Relaxed structures from a DFT study of interstitial H near the interface of amorphous Al2O3 on amorphous Si3N4

They can include metastable forms and reference structures, such as a clean host or a free molecule. Learned potentials proposed many of the starting structures, and made any amorphous part.

A periodic cell (Al52HN72O78Si54, charge +1), relaxed in r2SCAN:
257
Lattice="11 0 0 0 11 0 0 0 22.616" pbc="T T T"
Si 0.889 6.204 0.129
Si 5.835 1.142 0.241
N 6.62 2.674 0.222
O 0.115 4.746 0.217
N 4.544 4.846 0.252
N 10.733 1.916 0.405
N 0.127 10.225 0.432
O 10.996 7.515 0.481
Si 10.136 8.888 0.723
Al 2.02 9.898 0.716
N 2.291 3.232 0.765
Si 6.003 4.19 0.767
Al 8.809 2.362 0.971
O 8.593 0.557 1.107
Si 3.18 1.75 1.057
N 2.238 6.06 1.124
N 1.985 0.612 1.291
Si 3.161 4.623 1.26
Si 3.354 7.331 1.389
Si 0.324 0.649 1.507
N 6.912 9.132 1.488
N 8.777 6.037 1.664
N 6.054 0.565 1.816
N 2.519 8.693 1.986
Si 7.499 10.731 2.037
N 6.433 4.655 2.342
N 9.505 8.991 2.266
N 4.704 6.99 2.407
N 4.043 1.886 2.535
Si 8.668 7.481 2.639
Si 5.861 8.327 2.606
N 8.841 3.16 2.681
Si 8.149 4.739 2.669
N 3.67 4.491 2.956
N 10.943 0.313 3.138
Si 4.865 0.396 3.068
Si 5.098 5.445 3.178
N 4.835 9.569 3.18
N 7.11 7.447 3.381
Si 3.182 9.28 3.463
Si 9.713 10.133 3.596
Si 3.369 2.946 3.71
N 8.112 10.807 3.657
N 2.865 10.955 3.889
N 1.688 2.508 3.966
N 9.544 7.217 4.034
Si 1.341 0.842 4.063
N 0.388 4.927 4.114
Si 8.867 3.106 4.441
N 8.434 4.975 4.448
N 5.619 0.741 4.547
Si 10.184 5.824 4.689
Si 7.23 6.4 4.743
N 5.69 5.617 4.798
Si 7.219 0.452 4.99
Si 0.716 3.57 4.977
N 2.725 8.792 5.109
N 10.049 9.504 5.166
N 7.682 2.208 5.293
N 4.024 2.805 5.342
N 10.242 2.793 5.49
Si 9.354 7.964 5.578
Si 2.732 10.493 5.596
N 1.177 0.241 5.685
Si 4.9 1.409 5.9
N 7.653 7.461 6.006
N 10.267 6.674 6.217
N 7.207 10.311 6.343
Si 5.188 5.529 6.427
Si 10.885 10.422 6.364
N 1.494 3.726 6.518
Si 2.937 7.827 6.477
N 3.827 0.287 6.614
Si 3.165 3.447 6.694
N 4.627 7.246 6.701
Si 7.185 2.924 6.808
N 9.74 0.51 7.044
N 3.777 4.961 7.063
Si 7.193 8.665 7.085
N 6.056 1.658 7.186
Si 10.04 2.172 7.171
N 6.282 4.396 7.264
N 1.838 6.732 7.252
Si 8.364 10.698 7.548
Si 0.159 6.498 7.589
N 0.446 9.426 7.633
N 8.782 9.006 7.692
N 8.63 2.897 7.818
N 3.187 8.985 7.827
N 3.496 2.527 8.123
Si 0.876 3.92 8.147
Si 3.53 0.834 8.214
Si 4.557 8 8.226
Si 2.926 5.836 8.262
N 0.256 2.373 8.477
N 10.69 5.063 8.486
N 6.18 8.431 8.557
Si 10.159 8.861 8.632
Si 1.829 9.648 8.632
N 2.054 0.316 8.82
Si 6.272 1.133 8.829
Si 6.045 4.082 9.041
N 10.661 7.362 8.984
N 7.622 0.066 9.054
N 2.147 4.591 9.086
N 4.775 0.488 9.37
N 3.824 6.89 9.391
Si 8.303 3.265 9.478
N 6.712 2.569 9.581
Si 3.27 3.424 9.599
N 7.515 4.838 9.578
Si 1.19 1.53 9.68
N 4.671 4.312 10.009
Si 10.589 6.027 9.965
N 9.924 9.79 9.993
Si 6.192 8.453 10.291
N 1.614 9.148 10.27
Si 8.393 10.344 10.437
N 2.351 2.435 10.633
Al 3.072 8.12 10.702
N 9.363 3.089 10.82
Si 7.665 5.757 10.906
O 6.297 6.764 10.857
N 4.704 9.116 10.864
Si 4.593 10.861 10.936
N 0.284 0.838 10.982
O 9.231 6.161 10.963
Si 0.314 10.048 10.964
Al 4.569 5.809 11.05
O 0.738 5.923 11.069
N 7.473 9.068 11.2
Si 9.853 1.615 11.564
N 8.666 0.448 11.678
O 3.272 0.092 11.969
O 3.441 6.913 11.958
N 5.681 0.461 12.113
Al 2.642 1.757 12.316
Al 9.232 4.048 12.404
O 7.648 4.984 12.441
O 0.029 9.6 12.449
O 4.959 5.152 12.799
Al 0.945 5.806 12.768
Al 7.349 0.316 12.878
Al 7.274 8.475 12.969
O 3.976 2.766 13.086
O 9.836 2.352 13.19
O 10.552 4.745 13.276
Al 5.356 1.779 13.421
O 1.974 4.439 13.356
Al 4.673 10.272 13.358
Al 4.281 7.288 13.493
O 6.141 7.251 13.49
O 1.422 1.705 13.712
O 1.161 7.2 13.706
Al 9.924 9.731 13.7
Al 6.47 5.49 13.805
O 8.873 8.264 13.758
O 7.089 1.79 13.923
Al 0.597 3.363 13.905
Al 3.67 4.4 13.928
O 6.598 9.864 13.894
O 3.905 8.889 13.957
O 8.733 10.911 14.248
O 4.507 0.604 14.493
Al 8.8 1.72 14.822
O 3.813 6.165 14.778
O 0.244 9.86 14.913
Al 0.974 0.536 15.036
Al 0.874 8.203 15.007
O 7.856 5.954 15.063
O 5.945 4.271 15.157
Al 8.827 7.392 15.328
O 8.742 3.421 15.498
Al 7.439 10.27 15.534
O 10.485 1.262 15.708
O 0.535 3.57 15.688
O 3.381 3.663 15.657
O 10.517 7.374 15.937
O 2.314 0.14 16.099
Al 4.229 0.263 16.19
Al 7.459 4.562 16.167
Al 3.095 6.761 16.235
O 2.17 8.266 16.202
O 8.108 8.75 16.264
O 8.147 0.855 16.421
Al 4.937 3.454 16.501
O 6.025 10.65 16.521
O 1.758 5.669 16.591
Al 10.057 3.567 16.657
Al 1.964 3.916 16.676
O 4.883 1.748 16.905
Al 0.175 6.283 17.166
Al 2.296 9.715 17.242
Al 9.893 0.797 17.345
Al 6.628 1.321 17.306
O 6.824 3.186 17.36
O 9.781 5.186 17.366
O 6.81 5.669 17.555
O 4.156 6.821 17.642
O 3.948 10.084 17.554
O 9.568 2.477 17.971
O 4.555 4.157 18.099
Al 8.281 8.895 18.073
O 9.563 10.165 18.058
Al 5.85 6.962 18.199
O 1.493 3.418 18.309
O 6.407 8.596 18.298
O 0.452 0.807 18.35
Al 5.426 10.121 18.511
O 1.338 9.267 18.604
Al 6.319 4.316 18.739
O 0.807 6.44 18.792
O 8.988 7.439 18.821
O 6.723 0.396 18.86
Al 9.205 5.743 19.33
Al 3.671 6.206 19.284
Al 0.001 10.296 19.299
Al 1.455 1.909 19.41
Al 9.211 3.15 19.531
O 7.92 4.467 19.595
O 3.247 1.777 19.688
Al 4.019 3.356 19.659
O 10.354 4.455 19.77
O 5.386 6.176 19.834
Al 1.286 7.815 19.846
Al 1.107 4.797 19.907
O 2.95 4.784 19.98
O 3.1 7.709 19.987
O 7.951 9.384 20.036
H 7.089 8.896 20.131
O 4.553 10.164 20.094
O 5.706 3.422 20.194
Al 7.854 0.345 20.326
O 8.12 2.102 20.392
O 10.873 8.776 20.408
O 9.71 0.175 20.474
Al 9.27 8.119 20.626
O 1.337 0.489 20.661
Al 3.347 0.342 20.926
O 1.041 3.124 20.909
O 1.141 6.319 21.135
O 9.11 6.416 21.072
Al 4.131 8.72 21.123
Al 7.226 3.435 21.238
O 6.034 8.155 21.391
Al 10.887 0.5 21.7
O 6.759 0.03 21.809
Al 5.375 6.323 21.823
O 2.887 9.765 21.838
O 6.867 5.255 22.2
O 8.807 3.723 22.283
O 8.857 8.79 22.266
N 4.199 1.205 22.379
Al 7.057 9.25 22.351
Al 8.768 5.469 22.536
O 4.052 7.494 22.483
Si 0.789 3.249 22.565

A periodic cell (Al52HN72O78Si54, net moment 1 μB), relaxed in r2SCAN:
257
Lattice="11 0 0 0 11 0 0 0 22.616" pbc="T T T"
Si 0.811 3.286 0.01
Al 9.304 5.331 0.122
Si 5.834 1.171 0.203
N 6.657 2.692 0.192
Si 0.962 6.288 0.153
O 0.086 4.842 0.281
N 4.497 4.836 0.285
N 10.734 1.966 0.422
N 0.116 10.272 0.403
O 10.978 7.532 0.475
Si 6.014 4.225 0.701
Si 10.122 8.936 0.692
Al 2.002 9.93 0.729
N 2.253 3.257 0.897
Al 8.722 2.35 0.956
O 8.605 0.549 1.084
Si 3.171 1.77 1.086
N 2.214 6.066 1.223
N 1.974 0.634 1.331
Si 3.155 4.634 1.329
Si 3.332 7.351 1.413
N 6.892 9.146 1.379
Si 0.304 0.675 1.494
N 8.821 6.011 1.721
N 6.07 0.6 1.79
N 2.494 8.713 2.003
Si 7.488 10.709 1.973
N 6.426 4.679 2.306
N 9.519 8.989 2.254
N 4.706 7.013 2.39
Si 5.872 8.353 2.53
N 4.051 1.899 2.555
Si 8.686 7.486 2.634
N 8.814 3.152 2.681
Si 8.121 4.731 2.68
Si 4.898 0.419 3.041
N 3.676 4.512 3.01
N 10.925 0.33 3.133
N 4.841 9.594 3.135
Si 5.109 5.465 3.165
N 7.113 7.476 3.338
Si 3.192 9.307 3.456
Si 9.704 10.14 3.579
N 8.091 10.786 3.621
Si 3.376 2.953 3.73
N 2.854 10.966 3.893
Si 1.334 0.851 4.048
N 1.691 2.519 3.981
N 0.371 4.938 4.126
N 9.514 7.226 4.057
Si 8.863 3.105 4.439
N 5.618 0.735 4.545
N 8.422 4.974 4.457
Si 10.159 5.828 4.7
Si 7.237 6.438 4.715
N 5.701 5.646 4.785
Si 7.221 0.441 4.963
Si 0.715 3.579 4.981
N 2.744 8.808 5.109
N 10.043 9.519 5.157
N 7.687 2.195 5.291
N 4.031 2.803 5.355
N 10.24 2.801 5.494
Si 9.344 7.986 5.596
Si 2.725 10.509 5.589
N 1.171 0.259 5.681
Si 4.902 1.401 5.9
N 7.638 7.48 5.994
N 10.254 6.686 6.227
N 7.209 10.316 6.334
Si 5.199 5.535 6.414
Si 10.886 10.432 6.353
N 1.497 3.736 6.522
Si 2.947 7.839 6.473
N 3.824 0.288 6.618
Si 3.169 3.45 6.698
N 4.633 7.252 6.702
Si 7.186 2.917 6.804
N 9.743 0.514 7.048
N 3.787 4.966 7.056
Si 7.184 8.674 7.08
N 6.054 1.655 7.189
Si 10.041 2.176 7.171
N 1.845 6.738 7.24
N 6.285 4.392 7.255
Si 8.365 10.701 7.539
Si 0.167 6.506 7.585
N 0.45 9.434 7.622
N 8.789 9.004 7.67
N 8.629 2.895 7.82
N 3.191 8.987 7.833
N 3.495 2.531 8.128
Si 0.876 3.928 8.148
Si 3.531 0.838 8.217
Si 4.56 8.003 8.229
Si 2.933 5.842 8.251
N 0.257 2.381 8.478
N 10.691 5.073 8.486
N 6.184 8.434 8.557
Si 10.164 8.867 8.62
Si 1.83 9.654 8.63
N 2.053 0.323 8.82
Si 6.27 1.129 8.828
N 7.618 0.055 9.046
Si 6.045 4.078 9.035
N 10.681 7.375 8.979
N 2.151 4.602 9.082
N 4.774 0.488 9.373
N 3.827 6.889 9.386
Si 8.302 3.262 9.479
N 6.712 2.565 9.581
Si 3.267 3.43 9.6
N 7.514 4.833 9.575
Si 1.188 1.535 9.682
N 4.673 4.312 10.004
Si 10.586 6.043 9.963
N 9.922 9.796 9.977
Si 6.196 8.45 10.293
N 1.612 9.151 10.266
Si 8.391 10.341 10.433
N 2.341 2.448 10.635
Al 3.073 8.123 10.697
N 9.361 3.09 10.821
O 6.296 6.76 10.846
Si 7.668 5.758 10.899
O 9.218 6.207 10.937
N 4.705 9.112 10.854
Si 4.589 10.858 10.942
N 0.28 0.836 10.979
Al 4.568 5.81 11.041
Si 0.308 10.047 10.959
O 0.726 5.929 11.075
N 7.482 9.058 11.198
Si 9.849 1.611 11.562
N 8.655 0.452 11.665
O 3.26 0.102 11.939
O 3.435 6.91 11.948
N 5.684 0.446 12.117
Al 2.647 1.758 12.315
Al 9.226 4.018 12.426
O 7.66 4.982 12.432
O 0 9.586 12.434
O 4.961 5.163 12.786
Al 0.941 5.808 12.774
Al 7.357 0.308 12.885
Al 7.298 8.463 12.972
O 3.987 2.769 13.072
O 9.829 2.338 13.186
O 10.555 4.732 13.271
Al 5.355 1.769 13.426
O 1.98 4.443 13.351
Al 4.724 10.251 13.382
O 6.155 7.243 13.477
Al 4.294 7.272 13.477
O 1.426 1.705 13.71
O 1.148 7.201 13.716
Al 9.932 9.713 13.715
Al 6.479 5.486 13.799
O 8.877 8.253 13.794
O 7.092 1.787 13.918
Al 0.611 3.365 13.914
Al 3.678 4.399 13.928
O 3.919 8.874 13.937
O 6.61 9.848 13.886
O 8.738 10.896 14.241
O 4.489 0.599 14.479
Al 8.8 1.702 14.837
O 3.819 6.163 14.765
O 0.257 9.855 14.907
Al 0.986 0.533 15.046
Al 0.877 8.199 15.029
O 5.939 4.26 15.123
O 7.862 5.94 15.062
Al 8.813 7.393 15.382
O 8.756 3.411 15.498
O 3.379 3.653 15.641
Al 7.458 10.235 15.557
O 10.487 1.255 15.702
O 0.539 3.567 15.689
O 10.522 7.368 15.96
O 2.334 0.121 16.084
Al 7.447 4.531 16.148
Al 4.245 0.241 16.191
Al 3.11 6.77 16.223
O 2.179 8.276 16.215
O 8.088 8.725 16.325
O 8.155 0.837 16.418
O 6.018 10.661 16.445
Al 4.938 3.434 16.489
O 1.775 5.666 16.558
Al 10.068 3.517 16.679
Al 1.973 3.911 16.681
O 4.867 1.737 16.893
Al 0.219 6.279 17.167
Al 9.892 0.769 17.348
Al 6.613 1.291 17.288
O 6.806 3.166 17.314
Al 2.298 9.736 17.274
O 9.806 5.174 17.354
O 6.837 5.646 17.544
O 4.171 6.816 17.615
O 3.958 10.1 17.588
O 9.575 2.452 17.987
O 9.534 10.127 18.037
O 4.554 4.149 18.066
Al 5.863 6.936 18.208
Al 8.175 8.908 18.224
O 0.488 0.702 18.289
O 1.439 3.428 18.3
O 6.341 8.584 18.278
O 1.327 9.239 18.613
Al 5.406 10.09 18.612
Al 6.324 4.268 18.732
O 6.699 0.375 18.833
O 0.867 6.429 18.783
O 8.899 7.35 18.896
Al 9.132 5.584 19.08
Al 3.664 6.24 19.253
Al 10.937 10.231 19.27
Al 1.358 1.9 19.406
Al 3.998 3.36 19.631
O 7.862 4.49 19.633
O 3.192 1.804 19.66
Al 9.614 2.857 19.741
O 10.338 4.527 19.822
O 5.362 6.163 19.812
Al 1.286 7.818 19.837
Al 1.119 4.827 19.924
O 2.955 4.815 19.926
O 3.098 7.735 19.973
O 7.955 9.406 20.063
O 4.519 10.187 20.149
O 5.683 3.369 20.166
Al 7.865 0.286 20.294
O 9.742 0.132 20.447
O 8.147 2.072 20.397
O 10.831 8.7 20.382
Al 9.174 8.168 20.595
O 1.379 0.543 20.703
Al 3.308 0.385 20.935
O 1.174 3.318 21.035
Al 7.272 3.474 21.162
O 1.162 6.346 21.163
Al 4.103 8.724 21.156
H 7.981 6.201 21.324
O 8.95 6.404 21.271
O 5.907 8.084 21.462
Al 10.884 0.606 21.649
O 6.724 0.059 21.784
Al 5.287 6.312 21.817
O 2.874 9.789 21.869
O 6.768 5.237 22.11
Al 7.035 9.245 22.175
O 8.838 3.722 22.303
O 8.856 8.8 22.264
N 4.177 1.257 22.391
O 3.894 7.458 22.471

A periodic cell (Al52HN72O78Si54, charge -1), relaxed in r2SCAN:
257
Lattice="11 0 0 0 11 0 0 0 22.616" pbc="T T T"
Si 0.888 6.192 0.15
Si 5.85 1.139 0.218
N 6.625 2.679 0.204
O 0.115 4.737 0.235
N 4.529 4.828 0.332
N 10.749 1.927 0.404
N 0.142 10.237 0.449
O 0.037 7.523 0.519
Si 10.159 8.887 0.719
N 2.287 3.226 0.801
Si 6.013 4.177 0.783
Al 2.015 9.903 0.767
Al 8.816 2.368 0.941
O 8.625 0.564 1.094
Si 3.184 1.75 1.074
N 2.193 6.029 1.212
N 1.986 0.62 1.346
Si 3.14 4.612 1.319
N 6.905 9.138 1.363
Si 0.317 0.664 1.514
Si 3.282 7.321 1.46
N 8.786 6.037 1.668
N 6.093 0.59 1.805
Si 7.515 10.701 1.972
N 2.465 8.689 2.055
N 9.516 8.994 2.264
N 6.438 4.643 2.367
N 4.698 6.996 2.404
N 4.059 1.892 2.549
Si 5.864 8.353 2.516
Si 8.664 7.494 2.619
N 8.849 3.16 2.671
Si 8.159 4.74 2.666
Si 4.912 0.414 3.04
N 3.671 4.495 3.007
N 10.931 0.33 3.149
N 4.833 9.595 3.117
Si 5.104 5.451 3.186
N 7.098 7.488 3.342
Si 3.191 9.31 3.475
Si 9.71 10.136 3.588
N 8.101 10.784 3.627
Si 3.38 2.94 3.73
N 2.857 10.97 3.909
N 1.692 2.517 3.973
N 9.492 7.219 4.045
Si 1.339 0.85 4.062
N 0.381 4.946 4.124
Si 8.87 3.106 4.43
N 8.439 4.975 4.446
N 5.621 0.727 4.548
Si 10.164 5.832 4.69
Si 7.241 6.442 4.709
N 5.706 5.647 4.797
Si 7.228 0.441 4.966
Si 0.719 3.583 4.975
N 2.752 8.813 5.12
N 10.055 9.513 5.16
N 7.689 2.2 5.285
N 4.035 2.796 5.353
N 10.244 2.803 5.488
Si 9.343 7.985 5.588
Si 2.729 10.511 5.606
N 1.175 0.262 5.693
Si 4.908 1.398 5.904
N 7.643 7.478 5.993
N 10.266 6.694 6.211
N 7.215 10.314 6.332
Si 5.205 5.544 6.425
Si 10.889 10.431 6.361
N 1.503 3.736 6.511
Si 2.955 7.842 6.481
N 3.831 0.29 6.627
Si 3.175 3.453 6.696
N 4.638 7.259 6.709
Si 7.19 2.919 6.803
N 9.74 0.516 7.04
N 3.789 4.97 7.05
Si 7.187 8.671 7.083
N 6.062 1.655 7.186
Si 10.042 2.178 7.167
N 1.851 6.738 7.226
N 6.288 4.392 7.257
Si 8.368 10.699 7.54
Si 0.175 6.51 7.573
N 0.452 9.44 7.63
N 8.794 9.002 7.669
N 8.631 2.894 7.819
N 3.189 8.994 7.833
N 3.496 2.536 8.124
Si 0.875 3.933 8.136
Si 3.535 0.844 8.226
Si 2.938 5.848 8.25
Si 4.558 8.012 8.241
N 0.258 2.385 8.465
N 10.684 5.075 8.461
N 6.189 8.438 8.549
Si 10.167 8.864 8.624
Si 1.833 9.656 8.642
N 2.054 0.326 8.821
Si 6.272 1.128 8.83
N 7.621 0.055 9.043
Si 6.048 4.078 9.039
N 10.701 7.374 8.97
N 2.147 4.607 9.067
N 4.778 0.5 9.379
N 3.82 6.893 9.38
Si 8.303 3.262 9.483
N 6.714 2.563 9.58
Si 3.261 3.439 9.596
N 7.519 4.829 9.572
Si 1.186 1.542 9.676
Si 10.573 6.038 9.948
N 4.669 4.317 9.994
N 9.918 9.79 9.982
Si 6.193 8.451 10.289
N 1.611 9.149 10.276
Si 8.386 10.341 10.437
N 2.324 2.465 10.623
Al 3.081 8.12 10.72
N 9.359 3.095 10.828
O 6.294 6.756 10.804
N 4.7 9.12 10.811
Si 7.669 5.767 10.892
O 9.203 6.256 10.899
N 0.271 0.843 10.964
Si 0.306 10.053 10.963
Si 4.577 10.86 10.95
Al 4.592 5.796 11.072
O 0.699 5.879 11.062
N 7.474 9.065 11.198
Si 9.845 1.612 11.562
N 8.64 0.464 11.658
O 3.232 0.132 11.889
O 3.465 6.899 11.949
N 5.669 0.441 12.137
Al 2.626 1.764 12.304
Al 9.201 4.004 12.449
O 7.664 4.993 12.416
O 10.977 9.634 12.441
O 4.988 5.1 12.775
Al 0.906 5.783 12.767
Al 7.354 0.319 12.892
Al 7.296 8.466 12.974
O 3.962 2.754 13.065
O 9.831 2.328 13.189
O 1.937 4.389 13.295
O 10.524 4.722 13.291
Al 5.344 1.783 13.438
O 6.138 7.237 13.372
Al 4.761 10.258 13.429
Al 4.286 7.302 13.515
O 1.062 7.223 13.64
O 1.415 1.683 13.71
Al 9.934 9.719 13.745
Al 6.472 5.504 13.809
O 8.868 8.273 13.803
O 3.828 8.917 13.809
O 7.09 1.797 13.917
Al 0.587 3.339 13.913
Al 3.635 4.396 13.889
O 6.606 9.85 13.899
O 8.731 10.91 14.251
O 4.491 0.612 14.506
O 3.618 6.11 14.626
Al 8.8 1.708 14.86
O 0.275 9.849 14.91
O 7.911 5.938 15.015
Al 0.895 8.18 15.002
Al 1 0.518 15.055
O 5.962 4.262 15.128
Al 8.825 7.403 15.391
O 8.76 3.423 15.494
O 3.392 3.667 15.638
Al 7.458 10.245 15.573
O 10.502 1.24 15.714
O 0.558 3.566 15.693
O 10.539 7.385 15.945
O 2.341 0.126 16.118
Al 4.256 0.276 16.229
Al 7.459 4.583 16.161
Al 3.205 6.793 16.188
O 2.203 8.277 16.171
O 8.154 8.775 16.343
O 8.164 0.87 16.442
Al 4.954 3.478 16.495
O 6.029 10.709 16.454
O 1.785 5.71 16.567
Al 10.074 3.6 16.654
Al 1.992 3.964 16.674
O 4.875 1.78 16.922
Al 5.784 7.281 16.973
Al 0.22 6.311 17.175
Al 6.615 1.319 17.316
Al 2.346 9.691 17.253
Al 9.901 0.807 17.365
O 6.829 3.208 17.357
O 9.822 5.209 17.363
O 6.776 5.728 17.477
O 3.977 10.13 17.625
O 4.107 6.791 17.692
O 9.607 2.501 17.964
O 4.565 4.193 18.084
O 9.526 10.198 18.101
Al 8.165 8.913 18.242
O 1.533 3.441 18.316
O 6.341 8.522 18.28
O 0.475 0.807 18.376
O 1.34 9.259 18.593
Al 5.434 10.035 18.636
Al 6.325 4.439 18.693
O 6.713 0.361 18.849
O 0.823 6.441 18.815
O 9.038 7.469 18.837
Al 9.227 5.779 19.344
Al 3.754 6.256 19.298
Al 10.972 10.273 19.276
Al 1.493 1.918 19.412
Al 9.216 3.174 19.516
Al 4.04 3.383 19.623
O 7.931 4.503 19.578
O 3.286 1.799 19.69
O 10.371 4.47 19.781
Al 1.143 4.817 19.899
H 5.919 6.929 19.869
Al 1.303 7.819 19.859
O 3 4.824 19.986
O 3.115 7.727 20.03
O 5.4 6.12 20.07
O 7.967 9.417 20.137
O 5.723 3.473 20.162
O 4.548 10.158 20.183
Al 7.903 0.289 20.29
O 8.123 2.092 20.348
O 10.895 8.787 20.43
O 9.787 0.238 20.475
Al 9.243 8.174 20.607
O 1.424 0.538 20.71
O 1.08 3.151 20.918
Al 3.347 0.355 20.952
O 9.1 6.446 21.086
Al 7.218 3.415 21.195
O 1.163 6.312 21.166
Al 4.107 8.711 21.201
O 5.911 8.079 21.502
Al 10.951 0.508 21.698
O 6.762 0.075 21.792
O 2.888 9.782 21.908
Al 5.301 6.337 22.024
Al 7.092 9.244 22.14
O 8.796 3.739 22.261
O 6.844 5.282 22.281
O 8.897 8.768 22.292
N 4.201 1.216 22.404
Al 8.725 5.49 22.524
O 3.908 7.472 22.547
Si 0.803 3.258 22.564
